DFT results

crystal & space group & case & theory & calculated E$_g$ [eV] & expt. \\
\hline
orthorhombic calcium gallium arsenide Ca$_5$Ga$_2$As$_6$ & Pbam & - & LAK & 0.6 & - \\
tetragonal SiC$_3$ & P$\bar{4}$m2 & +3% biaxial strain in the (001) plane & HSE06 & 2.6 & - \\
trigonal potassium magnesium lanthanum hydride KMgLaH$_6$ & P3m1 & on the lattice of KMgYH6 & HSE06 & 3.7 & - \\
trigonal Ga$_8$Se$_5$S$_3$ & P3m1 & +1% biaxial strain in the (0001) plane & HSE06@PBE & 1.7 & - \\
orthorhombic BiSbS$_2$I$_2$ & Pmn2$_1$ & - & HSE06+D3(BJ) & 2.3 & - \\
tetragonal SnGeO$_4$ & P$\bar{4}$2$_1$m & +3% shear strain between [001] and [110] & HSE06@PBE & 2.8 & - \\
trigonal Co-Au-Cu-Sn compound CoAuCu$_2$Sn$_4$ & P3m1 & -3% uniaxial strain along [11-20] & PBEsol & 0.0 & - \\
orthorhombic niobium tungsten oxide NbWO$_4$ & Cmmm & -2.4% biaxial strain in the (100) plane & LDA & 0.0 & - \\
hexagonal tantalum vanadium carbide TaV$_3$C$_4$ & P$\bar{6}$m2 & - & PBE & 0.0 & - \\
monoclinic hafnium titanium nitride Hf$_3$Ti$_5$N$_8$ & P2/m & +3% biaxial strain in the (001) plane & r2SCAN & 0.0 & - \\
cubic TiBaO$_3$ & - & - & GW (G₀W₀@PBEsol) & 3.1 & band gap 3.41 eV (thermal gap from high-temperature equilibrium conductivity (above 600 C), conductivity minimum vs PO2) \\
orthorhombic Ni-Ag-Sn compound Ni$_3$Ag$_3$Sn$_2$ & Amm2 & -3% biaxial strain in the (001) plane & AM05 & 0.0 & - \\
trigonal B$_6$PSb$_5$ & P3m1 & - & AM05 & 0.5 & - \\
Mg3Al2N4 & C2/c & - & TPSS & 2.7 & - \\
TaNb3C2N2 & C2/m & +3% biaxial strain in the (100) plane & AM05 & 0.0 & - \\
orthorhombic Ag-Cu-Ni-Sn compound Ag$_3$Cu$_2$NiSn$_2$ & Pmm2 & -1.5% biaxial strain in the (001) plane & PBEsol & 0.0 & - \\